{"compound": "gaseous SiHMe", "system": "name: hydrido(methyl)silicon", "method": "binary-encounter-Bethe (BEB) theory on Hartree-Fock orbitals with an ωB97M-V threshold", "remark": "not checked against measurements", "10 eV total electron ionisation (EI) cross-section [Å²]": 0.374, "12 eV total electron ionisation (EI) cross-section [Å²]": 0.928, "15 eV total electron ionisation (EI) cross-section [Å²]": 1.90, "20 eV total electron ionisation (EI) cross-section [Å²]": 3.66, "30 eV total electron ionisation (EI) cross-section [Å²]": 5.88, "50 eV total electron ionisation (EI) cross-section [Å²]": 7.26}
{"compound": "subsurface interstitial B under the Si-terminated C54-TiSi2(111) surface", "system": "axes a < b < c, 1.5 B atoms/nm², most stable site 2.15 to 4.3 Å deep", "method": "rev-vdW-DF2", "remark": "the clean surface is partly reconstructed", "height of the boron atom over the uppermost atoms of the pristine surface [Å]": -3.29, "B–Si NN distance [Å]": 1.99, "QTAIM charge of B [e]": -2.00}
{"compound": "N on O's site in amorphous In-Ga oxide (In:Ga = 1:2)", "system": "mean over 5 sites with 2 In + 2 Ga around the defect's anion, Fermi level at the conduction band minimum, against ½N2 and ½O2", "method": "HSE", "remark": "a learned potential made the glass; not checked against measurements, and a related check on crystals missed", "formation energy at charge -1 [eV]": 3.47}
{"compound": "amorphous gallium zinc oxide with an atomic Ga:Zn ratio of 1:2", "system": "Zn atom (neighbours O at 1.94, 1.97, 2.03 and 2.15 Å; nearest metal Zn at 2.72 Å; 3.2 Å from the defect) at an O vacancy (charge +2; the missing O was bonded to 4 Zn; nearest metals Zn at 2.2 Å, Zn at 2.6 Å, Zn at 3.0 Å, Ga at 3.1 Å and Zn at 3.2 Å)", "method": "r²SCAN", "remark": "not checked against measurements; a learned potential made the glass; without the cell's charged background, about 0.2 eV higher per unit of positive charge; with the core hole its sign may differ", "initial-state Zn 1s core-level binding energy shift relative to the Zn average in the defect-free film [eV]": 0.12, "initial-state Zn 1s core-level binding energy shift relative to the same atom in the defect-free structure [eV]": -0.58}